Computed values

Within HLE16, Ge3SiC4 (P-6m2) (+1% uniaxial strain along [11-20]) is found to have a calculated E_g of 2.1 eV.
Zn2LaSi2 (P4/mmm) was studied in DFT (PBEsol), where its average volume per atom equals 18 Å³/atom.